- trigonal Al₂Co₃Fe [P3̄m1]: PET-OMat-S (machine-learned potential) formation energy from the elements -0.43 eV per atom
- rhombohedral ordered Sc₀.₅In₀.₅N [R3̄m]: DFT-LDA (remark: doubtful: it includes the strain energy of another functional's geometry) formation energy from the elements -1.18 eV per atom
- triclinic ordered Sn₀.₂₅Si₀.₇₅SSe [P1]: DFT (PBEsol) formation energy from the elements -0.47 eV per atom
- monoclinic BiSbTe₃ [P2/m]: DFT-LDA formation energy from the elements -0.17 eV per atom
- orthorhombic AgAlF₅K [Pmmm]: DFT (PBEsol) formation energy from the elements -2.72 eV per atom
- orthorhombic ordered Sb₂Se₂.₅S₀.₅ [Pmn2₁]: r²SCAN+D3(BJ) (remark: doubtful: it includes the strain energy of another functional's geometry) formation energy from the elements -0.29 eV per atom
- monoclinic GePdPt₃Si₃ [Pm]: DFT (PBE) formation energy from the elements -0.59 eV per atom
- monoclinic ordered Si₀.₂₅Ge₀.₇₅PBr [C2]: DFT (PBE) (remark: doubtful: it includes the strain energy of another functional's geometry) formation energy from the elements 0.02 eV per atom
- orthorhombic Li₃PS₂Se₂ [Fmm2]: PET-OMAD-S (machine-learned potential) formation energy from the elements -0.84 eV per atom
- orthorhombic Ag₃In₄ [Amm2]: PET-OMat-S (machine-learned potential) formation energy from the elements -0.01 eV per atom
- monoclinic C₃Ge₂PbSi₃Sn₃ [Cm]: MS2 (remark: doubtful: it includes the strain energy of another functional's geometry) formation energy from the elements 0.56 eV per atom
- trigonal ordered Cd₀.₅Zn₀.₅Te [P3m1]: DFT (PBEsol) formation energy from the elements -0.37 eV per atom
- In2GaB3N3P3 [P31m]: MS2 (remark: doubtful: it includes the strain energy of another functional's geometry) formation energy from the elements -0.26 eV per atom
- WC-type NV: WC (remark: doubtful: it includes the strain energy of another functional's geometry) formation energy from the elements -1.58 eV per atom; vs measured: NV (Fm-3m): formation enthalpy -217 kJ/mol (298 K)
- β-I₂Pt [P2₁/c]: PET-OMAD-S (machine-learned potential) formation energy from the elements -0.26 eV per atom; vs measured: I2Pt (phase not stated): formation enthalpy -17 kJ/mol (298.15 K)
- rhombohedral AsPSnZn [R3m]: DFT (PBE) formation energy from the elements -0.14 eV per atom